* tetragonal Sr2CoOsO6 (1 0 0) surface (I4/m), film 5.5 angstroms in thickness: HSE06 hybrid DFT (remark: doubtful: the cells may be in different spin or electronic states, so their differences needn't come from the stated change) calculated electronic band gap 1.52 eV
* tetragonal CaPbMo2O8 (I-4): r2SCAN meta-GGA B_0 79 GPa
* orthorhombic NiPdGe2 (Pmn2_1): SG4 calculated electronic band gap 0.00 eV
* hexagonal Hf3Co2Au3 (P-62m): r2SCAN meta-GGA lattice parameter along the a axis 6.970 Å, unit cell dimension c 3.191 Å
* tetragonal Pt2NiAg (1 1 0) surface (P4/mmm), film 7.7 angstroms in thickness: r2SCAN meta-GGA WF 5.00 eV
* tetragonal Y2Ni4AuAs3 (P-4m2), neutral vacancy on the Y sublattice (V_Y), supercell size: 30 atoms, reference: pure elements: SevenNet-0 (machine-learned potential) formation enthalpy 3.57 eV
* trigonal AcAuAsH (P3m1), Pb at the Au position (Pb_Au), on 1 of 8 sublattice sites: PET-OMat-S (machine-learned potential) ΔE_sub 2.38 eV
* TiNiGe, (110)-oriented slab, film thickness ~8 Å, plane indexed on the ordered lattice, Si replacing the outermost Ge atoms: HSE06 hybrid DFT calculated electronic band gap 0.43 eV